DFT (r2SCAN) predicts that an H interstitial near where HfO₂ meets the (0001) face of GaN (in GaN, 2.5 Å from the Ga-face GaN(0001)/HfO₂ interface (no. 1), bonded to 1 N for q = +1 and 3 Ga for q = -1) (remark: one site in one model; the same calculation in HSE06 missed its lab check) has a U_eff (q = 0) of -1.75 eV.

r2SCAN+rVV10 predicts that an O atom (in C4FeO4; bonded to C; one of 4 alike) of the adsorbed product of the step Fe(CO)5 → Fe(CO)4* + CO on (0001)-oriented β-Si₃N₄ with surface concentrations of 6.0 × 10¹⁴ NH₂/cm² and 6.0 × 10¹⁴ NH/cm² (coverage = 0.67/nm2) (remark: the product may have lower forms) has an O–C bond length of 1.16 Å and a vertical position with respect to the top non-H surface atom prior to adsorption of 2.2 Å.

hybrid DFT (HSE06) predicts that interstitial H in amorphous In-W-Zn oxide (In:W:Zn = 3:1:2) (18 sampled sites that can trap electrons, Fermi level at the conduction band minimum) (remark: a learned potential made the glass; not checked against measurements; single trapped electrons weren't searched, and may be lower in hybrids) has a proportion of sites with a stable charge of +1 of 67 % and a proportion of sites with a stable charge of -1 of 33 %.

HSE06 on r2SCAN geometries predicts that an O atom (of a hydroxyl; neighbours Zn at 1.93 Å (which has 4 O), Zn at 2.00 Å (5 O); H at 0.962 Å; 0.96 Å from the defect) at interstitial H (charge -1; as a hydroxyl; nearest metals Zn at 2.4 Å, Zn at 2.5 Å, In at 2.9 Å, Zn at 3.0 Å and In at 3.1 Å) in indium zinc oxide (amorphous, 1 In per 2 Zn) (remark: such values missed their lab check; a learned potential made the glass; it may ionize in a larger cell; metals trap two of the electrons, and in HSE06 such forms are almost never as stable as charge +1; includes a lasting rearrangement of the glass) has a ¹⁷O quadrupole coupling C_Q (eQV_zz/h) of -7.56 MHz and a quadrupolar asymmetry of 0.28.

hybrid DFT (HSE06) gives Ni_C in diamond (C) (net charge 0, S = 1 spin state, roughly trigonal (C_3v)) a total spin population on the C atoms of 1.18 electrons and a total spin population on the Ni atoms of 0.82 electrons.

HISS predicts that a Zn_Ga substituent at a Ga dangling-bond site with three N back-bonds near the Si₃N₄/polar-Al₀.₂₅Ga₀.₇₅N interfaces (within Al₀.₂₅Ga₀.₇₅N at 0.6 Å from interface 1, formed by Si₃N₄ and the metal-polar (0001) surface of Al₀.₂₅Ga₀.₇₅N) (remark: one site in one model; a hybrid's energy for a metal is a doubtful reference; not checked against measurements) has a passivation reaction energy (negative if exothermic) exchanging atoms with hcp Zn and α-Ga (Fermi level at mid-gap of Al0.25Ga0.75N) of 0.46 eV.

harmonic transition-state theory on rev-vdW-DF2 predicts that the loss of one N atom from adsorbed NH₂N to the Pt(111) surface, leaving NH₂* and N* (remark: this method missed its lab check on barriers) has a log10 of the rate constant of the forward reaction in s⁻¹ at 200 °C of 2.3, a log10 of the rate constant of the forward reaction in s⁻¹ at 300 °C of 4.2, a log10 of the rate constant of the forward reaction in s⁻¹ at 400 °C of 5.5 and a log10 of the reverse rate coefficient in s⁻¹ per surface site at 300 °C, for unit coverages of the reacting species of 0.0.

rev-vdW-DF2 predicts that the reaction CH3OH* + F* → CH3O* + HF* on Rh(111) precovered with 9.9 F per nm² (1.01 nm² cell) (remark: this method missed its lab check on clean surfaces' barriers; it binds differently on the clean surface) has a ΔΔE_TS (covered − clean, each vs. gas phase) of 0.44 eV.

PBE0-D3(BJ)//ωB97X-D3(BJ) predicts that the exit-channel complex of the gas-phase RhHCl₂ + AlH₃ → RhH₂Cl + AlH₂Cl ligand exchange (triplet spin state) (remark: not checked against measurements) has a H_rel (298 K, separated reactants as zero) of -226.3 kJ mol⁻¹.

DFT (r2SCAN) predicts that a Ga atom (bonded to 4 O; to 5 O without the defect; 2.74 Å from the defect) at interstitial H (charge -1; as H on metal; nearest metals Ga at 1.5 Å, Ga at 2.2 Å, Ga at 2.7 Å, Ga at 2.8 Å and Ga at 2.9 Å) in amorphous Ga₂O₃ (remark: such values missed their lab check; a learned potential made the glass; usually not the lowest form at this charge) has a C_Q(⁷¹Ga) of -18.5 MHz and a quadrupolar asymmetry of 0.71.

r2SCAN+rVV10 gives the reaction H(g) + F* → HF(g) (abstraction by a radical) at a surface Si atom at a step's edge on bilayer-stepped 4H-SiC(0001̄), otherwise H-saturated (H on an adjacent Si, 2.62 nm² surface cell) a TS distance between the H and F atoms that become bonded of 1.09 Å, a transition-state interatomic distance of the Si–F bond broken in the reaction of 2.08 Å and a lower bound on the imaginary mode frequency at the first-order saddle point of 595 cm^-1.

rev-vdW-DF2 predicts that Zn_3/m-HfO₂(1̄11) with 2.3 terminal OH/nm² and 2.3 bridging OH/nm² (lowest-energy isomer identified, without surface reaction) (remark: the same calculation in r2SCAN+rVV10 missed its lab check) has a per-atom dissociation energy of the supported cluster into isolated adatoms of 0.00 eV, a binding energy of one atom to the rest of the adsorbed cluster, relative to an isolated adatom (positive if bound) of 0.00 eV, a formation energy per atom relative to the bulk metal of 0.81 eV and a cohesive energy per atom of the adsorbed cluster, including its bonding to the surface, vs. free atoms (positive = bound) of 0.29 eV.

DD-PBE0 on HSE06 geometries predicts that the Zr_Al–Hf_Al center in alpha-Al₂O₃ (charge +1, spin 1/2, about C3 symmetry, nucleus: O with 2 Al at 1.86 to 1.87 Å, 1 Hf at 2.13 Å and 1 Zr at 2.18 Å, 2.18 Å from the atom with the most spin, mean of 3 alike) has an a_iso(¹⁷O) of -8.76 MHz, a ¹⁷O anisotropic HFCC A_aniso (A∥ = A_iso + 2A_aniso) of -5.20 MHz, a nuclear quadrupole coupling constant of ¹⁷O of -2.91 MHz and a spin-up minus spin-down electron count in the atom's Voronoi cell of 0.052 electrons.

optB88-vdW//rev-vdW-DF2 predicts that the CH₃CH₂I* → CH₃CHI* + H* step on ruthenium(0001) carrying 3.1 preadsorbed N,N'-dimethylacetamidinate (Me-amd) ligands per nm² (1.59 nm² cell, Me-amd: N,N'-dimethylacetamidinate) (remark: not checked against measurements) has a reaction energy for separately adsorbed reactants and products of 1.49 eV.

DFT (r2SCAN) gives a Ga atom (bonded to 5 O; to 4 O without the defect; 2.88 Å from the defect) at interstitial H (charge -1; as a hydroxyl; nearest metals Zn at 2.4 Å, Zn at 2.5 Å, Ga at 2.9 Å, Ga at 3.2 Å and In at 3.3 Å) in amorphous In-Ga-Zn oxide (In:Ga:Zn = 3:1:2) (remark: not checked against measurements; a learned potential made the glass; it may ionize in a larger cell; metals trap two of the electrons, and in HSE06 such forms are almost never as stable as charge +1; includes a lasting rearrangement of the glass; without the cell's charged background, about 0.2 eV higher per unit of positive charge; with the core hole its sign may differ) an initial-state Ga 1s core-level binding energy shift relative to the Ga average in the defect-free film of -0.66 eV and a Ga 1s binding energy shift in the initial-state approximation, relative to the same atom without the defect of -0.46 eV.

LAK on r2SCAN geometries predicts that an In atom (bonded to 5 O; to 6 O without the defect; 3.06 Å from the defect) at interstitial H (charge -1; as H on metal; nearest metals In at 1.9 Å, In at 2.1 Å, Zn at 2.7 Å, Zn at 2.9 Å and In at 3.1 Å) in amorphous oxide with a metal composition of In:Ga:Zn = 5:1:6 (remark: such values missed their lab check, which had only other elements; a learned potential made the glass; usually not the lowest form at this charge) has a ¹¹⁵In NMR quadrupolar coupling parameter C_Q of 212 MHz.

PBEsol + Kubo-Greenwood predicts that randomly distributed W_Ti substitutional defects in TiSi₂ (Fddd, orthorhombic) (concentration 9% on the titanium sublattice, 2.9 per 100 sites overall, frozen ions, orientationally averaged) (remark: the extrapolation to zero broadening is over 20% unsure) has a ρ_0 of 16.4 micro-ohm cm and a ρ_res/c (c = defect concentration) of 5.7 μΩ cm per % of sites.

DD-r2SCAN gives vanadium (V, which isn't a vacancy) on Zr's site in monoclinic ZrO2 (P21/c) (in its lowest form at each charge) (remark: the supercell may bias an open shell's anisotropy; not checked against measurements) a dE_f/dε_∥ ((001) biaxial strain, tension positive, charge state -1, E_F = E_VBM) of 36 meV/% and a first derivative of the defect formation energy with respect to tensile strain, [100] uniaxial stress, q = -1, Fermi level pinned at the top of the valence band of -30 meV/%.

LAK on r2SCAN geometries gives BAs (space group F-43m) doped with 5.7×10²⁰ cm⁻³ Te occupying 1.56% of the As sublattice (regularly spaced neutral dopants, constrained to the pristine r2SCAN cell, no SO coupling) (remark: not checked against measurements) an rms electron–defect scattering matrix element of the dopant multiplied by supercell volume Ω, for q = 0.66 Å⁻¹ at 0.01 eV from the conduction band edge of 40 eV Å³.

DFT (r2SCAN) predicts that an extra O atom in amorphous Cu50Zr50 (in one cell, at the highest saddle of the easiest endless path, with nearby atoms Zr 2.04, Zr 2.05, Zr 2.06, Cu 2.07 Å away) (remark: a learned potential made the glass) has an AIM charge of O of -1.34 e, an approximate partial molar volume of oxygen (per atom) of 11.1 Å^3, a ΔM on O incorporation of -0.42 Bohr magnetons and a maximum atomic displacement in the host (occurring for Zr) of 0.34 Å.

rev-vdW-DF2//r2SCAN+rVV10 gives the reaction B(C2H5)3(g) → B(C2H5)2* + C2H5* (dissociative adsorption; B(C2H5)2 goes to the In adatom and C2H5 to the In rest atom) at an adatom and the nearest rest atom (bare In and bare In) on 2×2 In adatom structure of clean InN(0001) (1.30 nm² supercell) (remark: not checked against measurements; its electronic state is in doubt; the path was followed in a higher electronic state; the surface has already gained unpaired spins) an energy of adsorption before reaction, with negative values for bound states of -0.56 eV.

DFT-PBEsol gives the band of the Si-O stretch of OH bonded to Si (mixed with the bend of OH bonded to Si; motion of the slab's own bonds; the higher in wavenumber of 2 such; one mode per cell) at the reacting site after the step O-H* + Si(nPr)Cl3 → O-Si(nPr)Cl2* + HCl on a-SiO₂ (4.1 OH/nm²) (1.5 nm² surface cell) (remark: not checked against measurements; one small patch, and a learned potential made the glass; the product may have lower forms) an out-of-plane IR intensity per cell of 1.2 km/mol.

r2SCAN+rVV10 predicts that the reaction H2(g) + Cl* → H* + HCl(g) (exchange with a surface group; the molecule's H atom bonds to the surface group's Cl atom, and the rest of the molecule stays on the surface) at a surface In atom on otherwise clean InP(111)A-2×2 (a neighbouring P bears H, 1.80 nm² cell) (remark: not checked against measurements; the products lie above the transition state; the saddle covers only part of the step) has an energy barrier measured from the start of the path of 0.38 eV, an E_TS relative to separated reactants of 0.29 eV and an overall energy barrier including desorption (largest rise from any state to a later one) of 1.43 eV.

transition-state theory on HSE06-D3(BJ)//r2SCAN+rVV10 with a ωB97M-V cluster correction predicts that the etch step (*Ge)(*GeH)2Ge• + C2F6(g) → (*Ge)(*GeH)2GeF + CF3(CF2)(g) (the dangling bond taking F from C2F6) on Ge(110) surface with each topmost Ge atom bonded to one H atom (cell area 1.36 nm²) (remark: r2SCAN+rVV10 missed its lab check on barriers; semilocal DFT tends to lower or remove radicals' barriers) has a log10 of the elementary-step rate per free surface site in s⁻¹ from the gas at p = 1 Torr and T = 25 °C of -24.4, a log10 of the elementary-step rate per free surface site in s⁻¹ from the gas at p = 1 Torr and T = 250 °C of -12.9, a log10 of the elementary-step rate per free surface site in s⁻¹ from the gas at p = 1 Torr and T = 600 °C of -6.6, a decadic logarithm of the barrier-crossing rate constant in s⁻¹ from the adsorbed state at 25 °C of -15.6 and a decadic logarithm of the barrier-crossing rate constant in s⁻¹ from the adsorbed state at 250 °C of -3.3.